Simulation summary

We ran r2SCAN+U on rhombohedral PuCaF6 in R-3m, rhombohedral and found that its 6d orbital population per Pu atom (occupied states) is 1.1, its band center ε_6d − E_VBM of occupied Pu states is -3.55 eV, its 5f orbital population per Pu atom (occupied states) is 4.6, its band center ε_5f − E_VBM of occupied Pu states is -1.19 eV, its 2p orbital population per F atom (occupied states) is 5.6 and its band center ε_2p − E_VBM of occupied F states is -2.95 eV.
When monoclinic Ag2TeSe2S in Cc, monoclinic is calculated with r2SCAN+rVV10, the 4d orbital population per Ag atom (occupied states) is 9.8, the band center ε_4d − E_VBM of occupied Ag states is -3.57 eV, the 5s orbital population per Te atom (occupied states) is 1.9, the band center ε_5s − E_VBM of occupied Te states is -12.28 eV, the 5p orbital population per Te atom (occupied states) is 3.3 and the 4p orbital population per Se atom (occupied states) is 4.6.